First-principles data

cubic indium monophosphide (space group F$\bar{4}$3m), missing indium atom, charge 0, spin 1/2, about Cs symmetry, nucleus: P with 3 P at 2.25 Å, part of the defect, 5.2 Å from the atom with the most spin / PBEsol on HSE06 geometries (remark: a lower, rearranged state exists; the state is in doubt; rough, as it's sensitive to the k-mesh; the isotropic part lacks core polarization; in a test radical the isotropic part was over 25% off the all-electron value) / ³¹P Fermi contact hyperfine constant: 4.46 MHz / ³¹P anisotropic hyperfine coupling constant b (A∥ = a + 2b): 0.74 MHz